Simulation summary

DFT-HSE06 gives Ti2SO2 (C2) (remark: doubtful: the cell and its end members may not have kept one structure) an energy of mixing from Ti2O3 and Ti2S3 in the Immm structure of 187.9 meV/atom.